monoclinic In2Al2PAs3 (010) (Cm, #8), slab thickness = 8.2 Å
functional: LDA
ionization energy: 5.3 eV